{"formula": "corundum-type Ti₂O₃", "sg": "No. 167", "xc": "DFT (PBE)", "remark": "doubtful", "D(E) averaged from about 0.4 eV below to about 0.4 eV above EF [states/eV per atom]": 0.472}
{"formula": "MgZnO2", "sg": "P4/mmm", "xc": "DFT (r2SCAN)", "ΔE_mix vs. Fm3̄m ZnO and Fm3̄m MgO [meV/atom]": -3.278}
{"formula": "tetragonal HfSiTe(100) surface", "sg": "No. 129", "case": "film thickness 9.1 Å", "xc": "DFT (PBE)", "work function Φ [eV]": 4.21}
{"formula": "TeSO6", "sg": "R-3", "case": "neutral S vacancy, 32-atom cell, from the pure elements", "xc": "MACE-MPA-0 (machine-learned potential)", "formation enthalpy [eV]": 9.11}
{"formula": "monoclinic LiSbSe₂(010) surface", "sg": "No. 8", "case": "film thickness 11.2 Å", "xc": "DFT (LDA)", "computed direct gap Eg,dir [eV]": 0.198}
{"formula": "fluorite PaO₂", "xc": "DFT (LDA)", "D(E) averaged from about 0.4 eV below to about 0.4 eV above EF [states/eV per atom]": 1.012}
{"formula": "wurtzite MgSe(112̄0) surface", "case": "film thickness 4.2 Å", "xc": "HSE06@PBE", "VBM depth below vacuum [eV]": 7.06}
{"formula": "InGa2AlO6", "sg": "Cm", "case": "neutral O vacancy (next to 1 Ga and 2 In), 30-atom cell, from the pure elements", "xc": "SCAN", "remark": "doubtful: it includes the strain energy of another functional's geometry", "formation enthalpy [eV]": 2.18}
{"formula": "orthorhombic MgFeF₄(100) surface", "sg": "No. 65", "case": "film thickness 13.3 Å", "xc": "DFT (r2SCAN)", "γ_surf [J/m^2]": 0.70}
{"formula": "monoclinic TaNbP₄", "sg": "No. 8", "xc": "DFT (PBE)", "incompressibility [GPa]": 159}
{"formula": "monoclinic Mg₂ZnO₃(010) surface", "sg": "No. 12", "case": "film thickness 13.6 Å", "xc": "DFT (PBE)", "γ_surf [J/m^2]": 1.77}
{"formula": "orthorhombic BiCrS₂Br₂", "sg": "No. 25", "case": "ultrathin sheet, 2L", "xc": "rev-vdW-DF2", "remark": "doubtful: differences from other cells or methods may come from unequal k-meshes, smearings or other settings", "D(E) averaged from about 0.2 eV below to about 0.2 eV above EF [states/eV per atom]": 0.239}
{"formula": "monoclinic MgZn₅O₆", "sg": "No. 8", "case": "neutral Zn monovacancy (site 5 of 5), supercell size: 36 atoms", "xc": "RPBE", "net spin magnetic moment per cell [μB]": 1.958, "largest local spin magnetic moment μ_spin [μB]": 0.295}
{"formula": "1T-TiSe₂", "sg": "No. 164", "xc": "DFT (r2SCAN)", "D(E) averaged from about 0.2 eV below to about 0.2 eV above EF [states/eV per atom]": 0.241, "Fermi-surface average of vF [10⁵ m/s]": 3.946}
{"formula": "rhombohedral SbTiO₃(112̄0) surface", "sg": "No. 160", "case": "film thickness 8.5 Å", "xc": "DFT (r2SCAN)", "average nearest-neighbor distance ⟨dNN⟩ [angstrom]": 1.916, "film thickness t from the outermost nuclear positions [angstrom]": 9.986, "minimum interatomic distance [angstrom]": 1.804}
{"formula": "monoclinic Ta₃W₃C₅", "sg": "No. 8", "xc": "optB88-vdW", "cell volume per atom [Å3/atom]": 11.6}
{"formula": "tetragonal Na₃VO₄", "sg": "No. 121", "case": "Ti atom occupying a vanadium lattice site, 1-in-4 replacement", "xc": "DFT (r2SCAN)", "substitutional energy [eV]": 1.73}
{"formula": "orthorhombic SnSiO₄(100) surface", "sg": "No. 31", "case": "film thickness 6.0 Å", "xc": "DFT (PBE)", "average nearest-neighbor distance ⟨dNN⟩ [angstrom]": 1.779, "film thickness t from the outermost nuclear positions [angstrom]": 6.100, "minimum interatomic distance [angstrom]": 1.646}
{"formula": "Pt5Au3", "sg": "I4/mmm", "case": "neutral Pt vacancy (next to 4 Au and 8 Pt), 32-atom cell, Au-rich", "xc": "DFT (PBE)", "remark": "doubtful", "formation enthalpy [eV]": 1.39}
{"formula": "cubic Li₂AgGe(110) surface", "sg": "No. 225", "case": "film thickness 8.7 Å", "xc": "DFT (PBEsol)", "D(E) averaged from about 0.2 eV below to about 0.2 eV above EF [states/eV per atom]": 0.381}
{"formula": "ReCoB", "case": "(100)-oriented film, ~8 Å thick, outermost Co replaced by Pd", "xc": "DFT (PBE)", "D(E) averaged from about 0.2 eV below to about 0.2 eV above EF [states/eV per atom]": 0.663}
{"formula": "monoclinic SnPtS₂Se₂", "sg": "No. 6", "case": "ultrathin sheet, 2L", "xc": "HSE06@PBE", "computed direct gap Eg,dir [eV]": 1.750}
{"formula": "trigonal PtSSe", "sg": "No. 156", "xc": "PBE+D3(BJ)", "D(E) averaged from about 0.4 eV below to about 0.4 eV above EF [states/eV per atom]": 0.213}
{"formula": "WC-type NbN", "sg": "P-6m2", "case": "(11-20) surface, 8.8 Å film", "xc": "DFT (PBEsol)", "work function Φ [eV]": 4.16, "lab value": "NbN (phase not stated): work function 3.92 eV"}
{"formula": "rhombohedral Al₂PAs(112̄0) surface", "sg": "No. 160", "case": "film thickness 4.0 Å", "xc": "DFT (PBE)", "conduction band minimum below the vacuum level [eV]": 3.73}
{"formula": "HfSi3O8", "sg": "C2/m", "case": "N substituting for O (site 1 of 3), 12.5% N", "xc": "vdW-DF", "net spin magnetic moment per cell [μB]": 1, "largest local spin magnetic moment μ_spin [μB]": 0.846}
{"formula": "orthorhombic Hf₂ZrNbO₈", "sg": "No. 38", "case": "neutral O monovacancy (site 4 of 6), 24-atom cell, chemical potentials of the pure elements", "xc": "PW91", "remark": "doubtful: it includes the strain energy of another functional's geometry", "formation enthalpy [eV]": 4.94}
{"formula": "Al2Ru", "sg": "Fm-3m", "xc": "optB88-vdW", "D(E) averaged from about 0.2 eV below to about 0.2 eV above EF [states/eV per atom]": 0.396, "Fermi-surface average of vF [10⁵ m/s]": 7.885}
{"formula": "Au", "case": "(111)-oriented film, ~7 Å thick, outermost Au replaced by Cu", "xc": "DFT (PBEsol)", "work function Φ [eV]": 4.73}
{"formula": "InGaAlAs3", "sg": "Imm2", "case": "(010) surface, 6.2 Å film", "xc": "HSE06@PBE", "conduction band minimum below the vacuum level [eV]": 4.58}
{"formula": "rhombohedral MgGeSSe", "sg": "No. 160", "case": "neutral S monovacancy, 28-atom cell, chemical potentials of the pure elements", "xc": "DFT (PBEsol)", "remark": "doubtful: it includes the strain energy of another functional's geometry", "formation enthalpy [eV]": 2.83}
{"formula": "Co", "case": "(001)-oriented film, with a thickness of about 14 Å", "xc": "DFT (PBEsol)", "D(E) averaged from about 0.2 eV below to about 0.2 eV above EF [states/eV per atom]": 1.143, "DOS spin polarization near EF [%]": -73.39, "largest local spin magnetic moment μ_spin [μB]": 1.840}